HSE06+D3(BJ) gives PtSnTiHfSe8 in P2/m an E_f of -0.84 eV/atom.
mTASK predicts that AlS (aluminum monosulfide) in R-3m has a calculated direct gap E_g,dir of 3.752 eV.
r²SCAN predicts that Cu3Ir in P6_3/mmc has a V/N of 12.3 Å³ per atom.
MACE-MPA-0 (machine-learned potential) gives NbHfCa2Sb4 in P2/m a bulk modulus B of 53 GPa.